First-principles data

Task: estimate the r2SCAN result for Co<sub>3</sub>Mn<sub>3</sub>S<sub>8</sub> (No. 166).
Answer: elastic constant C<sub>44</sub> 19.0 GPa